Simulation summary

1. glassy Ni-Co-Fe-B (29 at.% Co, 18 at.% Fe and 13 at.% B, balance Ni): DFT (r2SCAN) (remark: a learned potential made the glass) gravimetric density 8.341 g/cm^3, ⟨CN⟩ 12.1, mean bond length ⟨d⟩ 2.440 Å, formation energy E_f 0.0253 eV/atom
2. Si38Al4.2O8.7N49.1 glass: r2SCAN+rVV10 (remark: a learned potential made the glass) gravimetric density 2.987 g/cm^3, Young's modulus (Y) 230 GPa, average cation coordination number 4.03, mean bond length ⟨d⟩ 1.743 Å, formation energy E_f -1.34 eV/atom
3. amorphous Si50La29Ti16Y5 oxide: r2SCAN+rVV10 (remark: a learned potential made the glass) gravimetric density 4.036 g/cm^3, Young's modulus (Y) 79.7 GPa, average cation coordination number 5.34, mean bond length ⟨d⟩ 2.085 Å, formation energy E_f -3.33 eV/atom
4. As-Te-Sb-Sn glass (30 at.% Te, 11 at.% Sb and 9 at.% Sn, balance As): r2SCAN+rVV10 (remark: a learned potential made the glass) gravimetric density 5.540 g/cm^3, Young's modulus (Y) 26.9 GPa, ⟨CN⟩ 2.87, mean bond length ⟨d⟩ 2.695 Å, formation energy E_f 0.0634 eV/atom
5. La19.6Zr19.6O45.7N15.2 glass: r2SCAN+rVV10 (remark: a learned potential made the glass) gravimetric density 5.828 g/cm^3, Young's modulus (Y) 96.8 GPa, average cation coordination number 6.07, mean bond length ⟨d⟩ 2.328 Å, formation energy E_f -3.14 eV/atom
6. amorphous Co79Ta11Fe10: DFT (r2SCAN) (remark: a learned potential made the glass) gravimetric density 10.16 g/cm^3, ⟨CN⟩ 12.5, mean bond length ⟨d⟩ 2.563 Å, formation energy E_f 0.0673 eV/atom
7. IWO glass (In:W = 80:20): r2SCAN+rVV10 (remark: a learned potential made the glass) gravimetric density 6.841 g/cm^3, Young's modulus (Y) 85.9 GPa, average cation coordination number 5.57, mean bond length ⟨d⟩ 2.098 Å, formation energy E_f -1.92 eV/atom
8. IZO glass (Zn:In = 68:32): r2SCAN+rVV10 (remark: a learned potential made the glass) gravimetric density 6.110 g/cm^3, Young's modulus (Y) 96.4 GPa, average cation coordination number 4.59, mean bond length ⟨d⟩ 2.052 Å, formation energy E_f -1.61 eV/atom
9. glassy Co-Y (17 at.% Y, balance Co): DFT (r2SCAN) (remark: a learned potential made the glass) gravimetric density 7.600 g/cm^3, ⟨CN⟩ 12.2, mean bond length ⟨d⟩ 2.682 Å, formation energy E_f 0.0302 eV/atom
10. Ti-Nb-O glass (cation ratio Ti:Nb = 89:11): r2SCAN+rVV10 (remark: a learned potential made the glass) gravimetric density 3.987 g/cm^3, Young's modulus (Y) 106 GPa, average cation coordination number 5.53, mean bond length ⟨d⟩ 1.935 Å, formation energy E_f -3.23 eV/atom
11. amorphous Sb50As20Te18S12: r2SCAN+rVV10 (remark: a learned potential made the glass) gravimetric density 5.630 g/cm^3, Young's modulus (Y) 29.3 GPa, ⟨CN⟩ 2.84, mean bond length ⟨d⟩ 2.748 Å, formation energy E_f 0.0341 eV/atom
12. silicon yttrium aluminum oxide glass (Si0.42Y0.36Al0.22O1.71): a learned potential specific mass 3.528 g/cm^3, atomic density (N) 74.67 atoms/nm³, average cation coordination number 5.022
13. amorphous Co40Fe35Nb17Ta8: DFT (r2SCAN) (remark: a learned potential made the glass) gravimetric density 9.386 g/cm^3, ⟨CN⟩ 12.6, mean bond length ⟨d⟩ 2.657 Å, formation energy E_f 0.0842 eV/atom
14. Si26.4Al10.8O50.2N12.6 glass: r2SCAN+rVV10 (remark: a learned potential made the glass) gravimetric density 2.570 g/cm^3, Young's modulus (Y) 106 GPa, average cation coordination number 4.03, mean bond length ⟨d⟩ 1.693 Å, formation energy E_f -2.56 eV/atom
15. Te-Ge-As-Sb glass (40 at.% Ge, 10 at.% As and 5 at.% Sb, balance Te): r2SCAN+rVV10 (remark: a learned potential made the glass) gravimetric density 5.481 g/cm^3, Young's modulus (Y) 29.5 GPa, ⟨CN⟩ 3.00, mean bond length ⟨d⟩ 2.675 Å, formation energy E_f 0.0699 eV/atom
16. glassy Ni-B-W (29 at.% B and 21 at.% W, balance Ni): DFT (r2SCAN) (remark: a learned potential made the glass) gravimetric density 11.43 g/cm^3, ⟨CN⟩ 11.7, mean bond length ⟨d⟩ 2.429 Å, formation energy E_f -0.0492 eV/atom
17. amorphous Al56Si26Ta18 oxide: a learned potential specific mass 3.699 g/cm^3, atomic density (N) 74.55 atoms/nm³, average cation coordination number 4.438
18. S-Sb-Se-Ge glass (35 at.% Sb, 8 at.% Se and 7 at.% Ge, balance S): r2SCAN+rVV10 (remark: a learned potential made the glass) gravimetric density 4.060 g/cm^3, Young's modulus (Y) 18.6 GPa, ⟨CN⟩ 2.55, mean bond length ⟨d⟩ 2.482 Å, formation energy E_f -0.203 eV/atom
19. zirconium niobium oxide glass (Zr0.6Nb0.4O2.2): r2SCAN+rVV10 (remark: a learned potential made the glass) gravimetric density 5.160 g/cm^3, Young's modulus (Y) 109 GPa, average cation coordination number 6.15, mean bond length ⟨d⟩ 2.074 Å, formation energy E_f -3.31 eV/atom
20. amorphous Ni72P18W10: DFT (r2SCAN) (remark: a learned potential made the glass) gravimetric density 9.707 g/cm^3, ⟨CN⟩ 11.8, mean bond length ⟨d⟩ 2.493 Å, formation energy E_f -0.190 eV/atom
21. amorphous Si53Ge47 oxide: r2SCAN+rVV10 (remark: a learned potential made the glass) gravimetric density 2.840 g/cm^3, Young's modulus (Y) 53.7 GPa, average cation coordination number 4.02, mean bond length ⟨d⟩ 1.681 Å, formation energy E_f -2.37 eV/atom
22. lanthanum hafnium lead oxide glass (La0.5Hf0.35Pb0.15O1.6): r2SCAN+rVV10 (remark: a learned potential made the glass) gravimetric density 7.409 g/cm^3, Young's modulus (Y) 78.3 GPa, average cation coordination number 5.97, mean bond length ⟨d⟩ 2.329 Å, formation energy E_f -3.42 eV/atom
23. silicon aluminum phosphorus oxide glass (Si0.62Al0.25P0.13O1.94): r2SCAN+rVV10 (remark: a learned potential made the glass) gravimetric density 2.322 g/cm^3, Young's modulus (Y) 68.5 GPa, average cation coordination number 4.02, mean bond length ⟨d⟩ 1.642 Å, formation energy E_f -2.92 eV/atom
24. glassy Fe-Co-Zr (28 at.% Co and 12 at.% Zr, balance Fe): DFT (r2SCAN) (remark: a learned potential made the glass) gravimetric density 7.810 g/cm^3, ⟨CN⟩ 12.6, mean bond length ⟨d⟩ 2.650 Å, formation energy E_f 0.0194 eV/atom